At the r2SCAN meta-GGA level, Sr2BiInO6 [P21/c] shows a formation energy per atom of -2.2 eV per atom.

At the optB86b-vdW level, orthorhombic cesium lithium oxide CsLiO [Pnma] shows a formation energy per atom of -1.5 eV per atom.

At the r²SCAN+rVV10 level, rhombohedral strontium tin oxide Sr3SnO [R-3m] shows a formation energy per atom of -1.7 eV per atom.

According to r2SCAN meta-GGA, monoclinic Nb4WSb4O19 [Cc] has a formation energy per atom of -2.3 eV per atom.

According to r2SCAN meta-GGA, tetragonal ZrW4Cu intermetallic [P4/nmm] has a formation energy per atom of 0.0 eV per atom.

According to r2SCAN meta-GGA, Li11Ti5O16 [P-1] has a formation energy per atom of -2.8 eV per atom.

According to r2SCAN meta-GGA, orthorhombic strontium lanthanum gallium oxide SrLaGaO4 [Cmcm] has a formation energy per atom of -3.0 eV per atom.

At the r2SCAN meta-GGA level, Zr7WB16 [P6/mmm] shows a formation energy per atom of -0.9 eV per atom.

According to r2SCAN meta-GGA, monoclinic scandium hafnium nitride Sc5Hf6N12 [C2/m] has a formation energy per atom of -2.0 eV per atom.

According to r²SCAN+U, tetragonal potassium copper tantalum oxide K7CuTa8O24 [P4mm] has a formation energy per atom of -2.9 eV per atom.

At the HSE06 hybrid DFT level, rhombohedral Ca2MgTeO6 [R3] shows a formation energy per atom of -2.3 eV per atom.

According to HSE06 hybrid DFT, rhombohedral yttrium bismuth oxide YBi3O6 [R-3] has a formation energy per atom of -1.7 eV per atom.

According to r²SCAN+rVV10, GdMg3Be(BF4)7F4 [P1] has a formation energy per atom of -3.4 eV per atom.

According to r2SCAN meta-GGA, monoclinic MoB2O6 [P2/c] has a formation energy per atom of -2.3 eV per atom.

According to r²SCAN+rVV10, tetragonal calcium magnesium ruthenium oxide Ca3Mg2RuO3 [P4/nmm] has a formation energy per atom of -2.1 eV per atom.

According to r²SCAN+rVV10, CsAgSn [P4/nmm] has a formation energy per atom of -0.1 eV per atom.